Calculations on VCrB (Ima2) with r2SCAN meta-GGA (remark: doubtful: the cell and its end members may not have kept one structure) yield an energy of mixing from Cr2B and V2B in the I4/mcm structure of -13.02 meV/atom.